First-principles data

ωB97M-V/SMD//B3LYP-D4 predicts that the first transition state in the aqueous cleavage of the Si-O bond of Si(OH)3-OGe(OH)3 (a cluster model of SiGe's oxide) by HO2⁻ (keeping its O-O bond) (3 further explicit waters, etchant at 1 mol/L, associative path; at this point: Si-O forms) has a Si-O Wiberg bond order (bond to the leaving group) of 0.71, an intrinsic atomic orbital (IAO) charge on the Si center of 1.89 e, an intrinsic atomic orbital (IAO) charge of the departing oxygen of -0.98 e and a Si-O WBO (bond being formed) of 0.21.
ωB97M-V/SMD//B3LYP-D4 gives the second transition state in the aqueous cleavage of the Si-O bond of Si(OSiH3)2(OH)-OH (a cluster model of SiO2) by HO2⁻ (keeping its O-O bond) (3 further explicit waters, etchant at 1 mol/L, associative path; at this point: H transfer) a Si-O Wiberg bond order (bond to the leaving group) of 0.39, an intrinsic atomic orbital (IAO) charge on the Si center of 1.86 e and an intrinsic atomic orbital (IAO) charge of the departing oxygen of -0.76 e.
ωB97M-V/SMD//B3LYP-D4 gives the third intermediate in the aqueous cleavage of the Si-O bond of Si(C6H5)(OH)2-OSiH3 (a cluster model of a low-k film or a silane's monolayer) by HF with H3O⁺ (3 further explicit waters, etchant at 1 mol/L, its parts already together, associative path; at this point: adduct) a Si-O Wiberg bond order (bond to the leaving group) of 0.32, an intrinsic atomic orbital (IAO) charge on the Si center of 1.83 e, an intrinsic atomic orbital (IAO) charge of the departing oxygen of -0.84 e and a Si-F Wiberg bond order (new bond) of 0.53.
ωB97M-V/SMD//B3LYP-D4 predicts that the intermediate in the aqueous cleavage of the Si-O bond of Si(OH)2-O in the ring Si(OH)2O(SiH2O)4 (a cluster model of SiO2) by HF2⁻ (3 further explicit waters, etchant at 1 mol/L, associative path; at this point: adduct) has a Si-O Wiberg bond order (bond to the leaving group) of 0.54, an intrinsic atomic orbital (IAO) charge on the Si center of 1.90 e, an intrinsic atomic orbital (IAO) charge of the departing oxygen of -1.00 e and a Si-F Wiberg bond order (new bond) of 0.46.
ωB97M-V/SMD//B3LYP-D4 predicts that the intermediate in the aqueous cleavage of the Si-O bond of Si(CH2NH2)(OH)2-OSiH3 (a cluster model of a low-k film or a silane's monolayer) by H3PO4 (3 further explicit waters, etchant at 1 mol/L, associative path; at this point: adduct) has a Si-O Wiberg bond order (bond to the leaving group) of 0.55, an intrinsic atomic orbital (IAO) charge on the Si center of 1.78 e and an intrinsic atomic orbital (IAO) charge of the departing oxygen of -1.04 e.
ωB97M-V/SMD//B3LYP-D4 predicts that the first intermediate in the aqueous cleavage of the Si-O bond of Si(OH)3-OAs(OH)2 (a cluster model of arsenic-doped oxide) by two HF (3 further explicit waters, etchant at 1 mol/L, its parts already together, associative path; at this point: adduct) has a Si-O Wiberg bond order (bond to the leaving group) of 0.67, an intrinsic atomic orbital (IAO) charge on the Si center of 1.90 e, an intrinsic atomic orbital (IAO) charge of the departing oxygen of -0.95 e and a Si-F Wiberg bond order (new bond) of 0.47.
ωB97M-V/SMD//B3LYP-D4 gives the first intermediate in the aqueous cleavage of the Si-O bond of Si(OSiH3)3-OSiH3 (a cluster model of SiO2) by HF with HCl (3 further explicit waters, etchant at 1 mol/L, its parts already together, associative path; at this point: adduct) a Si-O Wiberg bond order (bond to the leaving group) of 0.51, an intrinsic atomic orbital (IAO) charge on the Si center of 1.89 e, an intrinsic atomic orbital (IAO) charge of the departing oxygen of -0.97 e and a Si-F Wiberg bond order (new bond) of 0.46.
ωB97M-V/SMD//B3LYP-D4 gives the second transition state in the aqueous cleavage of the Si-O bond of Si(OH)3-OCH3 (a cluster model of deposited SiO2) by water (helped by H3PO4) (3 further explicit waters, etchant at 1 mol/L, associative path; at this point: Si-O breaks and H transfer) a Si-O Wiberg bond order (bond to the leaving group) of 0.37, an intrinsic atomic orbital (IAO) charge on the Si center of 1.88 e and an intrinsic atomic orbital (IAO) charge of the departing oxygen of -0.56 e.